Calculated properties

Compound; Symmetry; Case; Functional; Remark; Result
In2O3 with an amorphous structure; -; O atom (bonded to 4 In at 2.09 to 2.23 Å), sample 3, generated by quenching, no defect introduced; r2SCAN with semicore states; "such values missed their lab check; a learned potential made the glass"; ¹⁷O C_Q -1.67 MHz
InGaZnO4 (amorphous, low density, 4.75 g/cm³); -; Zn atom (bonded to 4 O at 1.91 to 2.11 Å), sample 2, generated by quenching, no defect introduced; r2SCAN; "such values missed their lab check; a learned potential made the glass"; "nuclear quadrupole coupling constant C_Q of ⁶⁷Zn 35.0 MHz; η_Q 0.72"
4H-silicon carbide; P63mc; native C interstitial complexed with P replacing C (C_i–P_C), 4H polytype, charge -1, C1 symmetry, local vibrational mode: the highest of 2, an asymmetric C-C-Si stretch; r2SCAN; -; "fractional contribution of the defect's carbon atom to the kinetic energy of the mode 0.66; modal kinetic energy fraction (one C at 1.47 Å from the defect C) 0.27; fraction of the mode's kinetic energy on a Si atom 1.70 Å from the defect's C atom 0.05; vibration angle of the defect's C atom with respect to the c-axis 68 degrees"
an isolated pair of neutral Cd and Cs atoms; -; lowest electronic state found, spin-unrestricted; scalar-relativistic r2SCAN; -; "net number of unpaired spins at a separation of 0.9 Å 1; net number of unpaired spins at a separation of 1 Å 1; net number of unpaired spins at a separation of 1.1 Å 1; net number of unpaired spins at a separation of 1.2 Å 1; net number of unpaired spins at a separation of 1.3 Å 1; net number of unpaired spins at a separation of 1.4 Å 1"
hcp Zn; P63/mmc; -; rev-vdW-DF2; -; "phonon cutoff frequency ν_max, excluding LO–TO splitting 212 cm⁻¹; zero-point energy 0.021 eV atom⁻¹; S_vib at 298 K per mole of formula units 42.9 J/(mol K)"
H interstitial in amorphous In-Ga-O (In:Ga = 1:2); -; total charge -1, r(H–In) = 1.77 Å, r(H–Ga) = 1.94 Å, r(H···O) = 2.34 Å to the nearest O; r2SCAN; "a learned potential made the glass; this method's wavenumbers just missed their lab check"; "wavenumber of the stiffest harmonic H mode 1717 cm⁻¹; q_Bader(H) -0.41 e"
amorphous multicomponent oxide with In, Ga and Zn cations in a mole ratio of 1:4:1; -; "O atom (neighbours Ga at 1.82 Å (which has 4 O), Ga at 1.94 Å (5 O), Ga at 1.95 Å (4 O); 4.22 Å from the defect) at an O vacancy holding one H (charge 0; as H on metal; the missing O was bonded to 1 In and 3 Ga; nearest metals Ga at 1.8 Å, Ga at 2.0 Å, Ga at 2.4 Å, In at 2.5 Å and Ga at 3.3 Å)"; LAK on r2SCAN geometries; "a learned potential made the glass; this form is never the stable one in HSE06"; "local s spin magnetization inside the PAW sphere 0.009 electrons; p-projected spin density integrated over the atomic PAW sphere 0.063 electrons"
amorphous multicomponent oxide with In, Ga and Zn cations in a mole ratio of 1:1:2; -; "O atom (bonded to 2 Ga and 1 Zn; 3.41 Å from the defect) at an O vacancy (charge +2; the missing O was bonded to 2 Ga and 1 Zn; nearest metals Ga at 2.1 Å, Zn at 2.4 Å, Zn at 3.1 Å, Ga at 3.2 Å and Zn at 3.5 Å)"; r2SCAN; "such values missed their lab check; a learned potential made the glass"; "¹⁷O C_Q 5.60 MHz; η_Q 0.31"
the reaction AlH(CH3CH(CH3)O)* → Al(CH3CH(CH3)O)* + H* on Al-terminated γ-TiAl(110); -; -; RPBE//rev-vdW-DF2; -; activation energy (E_a) relative to the adsorbed reactant state 0.54 eV
m-zirconia; -; Zn replacing Zr (Zn_Zr), ground-state structure at each charge state q; r2SCAN; not checked against measurements; "P_min (q = -2, E_F at VBM), lowest principal value of the elastic dipole tensor P_ij (P > 0 for expansion) -2.4 eV; middle eigenvalue of the elastic dipole tensor, charge state -2, E_F at the valence band maximum (positive for lattice expansion) 0.1 eV; largest principal value of the elastic dipole tensor in charge state -2 with the Fermi level at the VBM (positive for lattice expansion) 7.3 eV"
amorphous multicomponent oxide with In, Ga and Zn cations in a mole ratio of 2:1:2; -; "In atom (with a share of the trapped electrons; neighbours O at 2.12, 2.13, 2.16 and 2.26 Å; nearest metal Zn at 3.07 Å; 1.88 Å from the defect) at an O vacancy (charge 0; the missing O was bonded to 3 In; nearest metals In at 1.8 Å, In at 1.9 Å, In at 2.5 Å, In at 3.2 Å and Zn at 3.5 Å)"; LAK on r2SCAN geometries; "such values missed their lab check, which had only other elements; a learned potential made the glass"; "quadrupole coupling constant C_Q of ¹¹⁵In -61 MHz; η_Q 0.73"
scission by HF(aq) with CH3COOH(aq) of the Si–N bond in the SiF3-NHSiH3 cluster model of SiN_x; -; associative reaction path, 1 M etchant as a preformed complex, 3 added explicit waters; LC-ωPBE-D3(BJ)/SMD//B3LYP-D4; this method missed its lab check; "reactant-complex free energy at 25 °C, referenced to the free reactants 22.2 kJ mol⁻¹; Gibbs free energy of the first transition state (Si-F bond formation and H transfer) relative to the separated reactants at 25 °C 33.0 kJ mol⁻¹; Gibbs free energy of the first intermediate (adduct) relative to the separated reactants at 25 °C 1.3 kJ mol⁻¹; G(TS2, 2 H transfers) − G(separated reactants) at 25 °C 6.8 kJ mol⁻¹; relative free energy at 25 °C of the adduct formed as the second intermediate, with the sum of the isolated reactants set to zero -23.7 kJ mol⁻¹; G_rel of the 3rd TS (Si-O bond-forming step, T = 25 °C, zero at separated reactants) -14.1 kJ mol⁻¹"
isolated neutral Cu–I atom pair; -; head-on approach along the lowest potential curve found, at the stated c.m. energy; scalar-relativistic r2SCAN; not checked against measurements; "distance of closest approach at 1000 eV 0.636 Å; distance of closest approach at 3000 eV 0.4566 Å"
Mo(NH)* decomposition to MoN* + H* over Mo/N-terminated β-Mo2N(001); -; -; harmonic transition-state theory on RPBE//rev-vdW-DF2; the program warned about an electronic state; "log10 k_fwd (s⁻¹) at 200 °C 4.8; log10 k_fwd (s⁻¹) at 300 °C 6.2; log10 k_fwd (s⁻¹) at 400 °C 7.2"
alpha-silicon nitride; P31c; Bi replacing Si (Bi_Si), 6c Wyckoff site, 4-fold coordinated by nitrogen at 1.74 Å on average, optimal growth conditions for incorporation, bismuth and silicon chemical potentials of 0 and -1.6 eV relative to the pure elements; r2SCAN with HSE06 band edges + a polaron self-interaction correction; "not converged with the cell's size; not checked against measurements"; formation energy at the VBM for charge state 0 6.19 eV
Rh(CH3C(O)CHC(CH2)O)(C2H4)2 adsorbed on Rh(111) precovered with 23.5 B per nm²; -; surface cell area 1.57 nm²; rev-vdW-DF2; "the surface itself rearranges; the layer rearranges into a lower form than its reference; the search may have missed a lower arrangement of the layer"; longest intra-adsorbate C-O bond length 1.51 Å
SrPd2Bi2; P4/nmm; r2SCAN structure; LAK + Boltzmann transport with a constant relaxation time; "the same calculation in r2SCAN missed its lab check on Hall coefficients for a constant mean free path; without dispersion, so weakly bound layers or chains may lie too far apart; a component's sign depends on the scattering that is assumed; so anisotropic that a polycrystal's value can lie far from the mean"; "weak-field ordinary Hall coefficient at 295 K with the magnetic field along the a axis 4.62 ×10⁻¹⁰ m³/C; low-field ordinary Hall coeff. (295 K, B ∥ c, n-type negative) -0.895 ×10⁻¹⁰ m³/C; low-field ordinary Hall constant at 295 K, averaged over field directions (positive if hole-like) 2.78 ×10⁻¹⁰ m³/C"
amorphous multicomponent oxide with In, Ga and Zn cations in a mole ratio of 4:2:3; -; "O atom (bonded to 1 In and 3 Zn; 3.56 Å from the defect) at interstitial H (charge -1; as a hydroxyl; nearest metals Zn at 2.3 Å, Ga at 2.3 Å, Zn at 2.6 Å, Zn at 2.7 Å and In at 2.7 Å)"; r2SCAN; "such values missed their lab check; a learned potential made the glass; metals trap two of the electrons, and in HSE06 such forms are almost never as stable as charge +1"; "¹⁷O C_Q -1.14 MHz; η_Q 0.83"
B2 InPd; -; -; PBEsol + Boltzmann transport with electron-phonon scattering; the same calculation in r2SCAN missed its lab check; "electron-phonon resistivity ρ_e-ph at T = 295 K 12.1 micro-ohm cm; EMFP at 295 K (ρλ product / phonon-limited resistivity) 7.34 nm"
amorphous indium-zinc oxide (1:1 In:Zn); -; "Zn atom (with a share of the trapped electrons; neighbours O at 1.97, 2.03 and 2.11 Å; nearest metal In at 2.73 Å; 2.41 Å from the defect) at interstitial H (charge -1; as a hydroxyl; nearest metals Zn at 2.4 Å, Zn at 2.5 Å, In at 2.5 Å, In at 2.6 Å and In at 2.7 Å)"; r2SCAN; "a learned potential made the glass; it may ionize in a larger cell; metals trap two of the electrons, and in HSE06 such forms are almost never as stable as charge +1; includes a lasting rearrangement of the glass"; additional s electron count in the atom's sphere compared with its defect-free value 0.05
Heusler AlZrPd2; -; r2SCAN-relaxed structure; LAK + Boltzmann transport with a constant relaxation time; "the same calculation in r2SCAN missed its lab check on Hall coefficients for a constant mean free path; the lattice has imaginary phonons at 295 K in one or more functionals"; normal Hall coefficient at 295 K (low field, negative for n-type conduction) 0.323 ×10⁻¹⁰ m³/C
zinc selenide; F-43m; Sc substituting for Zn at the (111) coherent twin boundary, ortho-twin, in the +1 charge state; PBEsol on r2SCAN geometries; not checked against measurements; "dopant segregation energy at the site closest to the fault plane, taken from the side of the polar fault with the lower dopant energy, negative values meaning segregation is favored -0.023 eV; dopant segregation energy at the most favorable site near the fault, taken from the side of the polar fault with the lower dopant energy, negative values meaning segregation is favored -0.040 eV"
α-gallium oxide; -; Ti replacing Ga (Ti_Ga); DD-RSH-CAM; -; "minimum Ti–O interatomic distance in charge state +1 1.87 Å; titanium displacement from the lattice site in the +1 charge state 0.01 Å; minimum Ti–O interatomic distance in charge state 0 1.94 Å; titanium displacement from the lattice site in the 0 charge state 0.04 Å"
aqueous-phase complexation of [GeCl5(H2O)]⁻ with Cl⁻ yielding [GeCl6]²⁻ and H2O; -; -; r2SCAN-D4/SMD//B3LYP-D4 with 12 explicit outer waters; "the same calculation in ωB97M-V/SMD missed its lab check; the method's mean absolute error on like measurements is 1.9 log units"; log10 of the stability constant at 25 °C -8.2
InAs:Se (F-43m, [Se] = 1.1×10²¹ cm⁻³, 6.25% of the As sublattice); -; periodically repeated neutral impurity, at the pure host's r2SCAN+rVV10 lattice constants, SOC not included; TASK on r2SCAN geometries; not checked against measurements; impurity potential seen by electrons 1.19 eV from E_C at a crystal momentum transfer of 1.03 Å⁻¹ (rms matrix element × V_cell) 37 eV Å³
Si–O hydrolysis (cluster: Si(OH)3-OSiH3, model for: SiO2, reagent and solvent: water); -; associative pathway in pure water, 4 extra explicit H2O; ωB97M-V/SMD//B3LYP-D4; this method missed its lab check; "electronic energy of the reactant complex relative to the isolated reactants -56.2 kJ mol⁻¹; electronic energy of TS1 (Si–O bond formation and 2 H transfers) relative to the separated reactants 18.4 kJ mol⁻¹; ΔE_el (separated reactants → INT1 adduct) 5.6 kJ mol⁻¹; relative electronic energy of TS2 (H transfer, separated reactants as zero) 12.4 kJ mol⁻¹; electronic energy of the second reaction intermediate (adduct) measured from the reactants at infinite separation 5.0 kJ mol⁻¹; ΔE(TS3, Si–O cleavage) relative to isolated reactants 5.7 kJ mol⁻¹"
hydroxylated monoclinic HfO2(001), with 7.6 bridging OH per nm², after replacing 0.9 OH per nm² by F; -; reaction OH(surface) + HF(g) → F(surface) + H2O(g), 1.05 nm² surface cell; r2SCAN+rVV10; not checked against measurements; average ΔE of reaction over the coverage range from zero to the present coverage -0.46 eV
gas-phase dissociation TaCl4(NEt2)⁺ → TaCl4⁺ + NEt2; -; -; ωB97M-V//ωB97X-D3(BJ); "not checked against measurements; the ion is at best metastable"; E_diss at 0 K 2.09 eV
metal-ferroelectric-metal stack of (001)-oriented P4mm PbZr0.5Ti0.5O3 and Pt(001) electrodes at zero bias; -; 17 cation planes thick, ending in (Zr,Ti)O2, ordered alloy, fcc Pt strained to fit the film, abrupt single-domain model; LDA on r2SCAN+rVV10 geometries; not checked against measurements; out-of-plane internal field E_int in the film (positive if parallel to the polarization) -1.2 MV/cm
bare Cu(111) surface; -; Cl atom (bonded to 3 Cu of the surface) of reacted MoOCl4 (split into Cl3MoO (on Cu) and Cl (on Cu)), coverage 1.14 × 10¹⁴ cm⁻²; RPBE ΔSCF on r2SCAN+rVV10 geometries; "its lab check passed, but had no case like this; other products may be lower"; chlorine 2p3/2 electron binding energy below the Fermi level after calibration against a single experimental peak 198.28 eV
Hg2Sr3; P4/mbm; r2SCAN-relaxed structure; HSE06 + Boltzmann transport with a constant mean free path; "not checked against measurements; a lower, magnetic state may exist"; "Δρ_⊥/ρ_0 (orbital, averaged over three axes, Bλ = 100 T·nm) 3.7 %; Δρ_⊥/ρ_0 (orbital, averaged over three axes, Bλ = 1000 T·nm) 53 %; ordinary (orbital) longitudinal magnetoresistance averaged over three axes at a field–mean-free-path product of 100 T nm 1.4 %; ordinary (orbital) longitudinal magnetoresistance averaged over three axes at a field–mean-free-path product of 1000 T nm 16 %"
amorphous SiO2 surface with an OH density of 4.1 nm⁻²; -; "tetrakis(dimethylamido)hafnium adsorbed on a full inhibitor layer of dichlorodimethylsilane (bound by SiMe2Cl2 + H* → SiC2H6Cl* + HCl; 2.8 per nm²), 1.45 nm² supercell"; ωB97M-V//r2SCAN+rVV10; "not checked against measurements; one patch of a glass that a learned potential made; the slab has a lower form"; ΔE_ads for the molecularly adsorbed state (negative = stable) -0.76 eV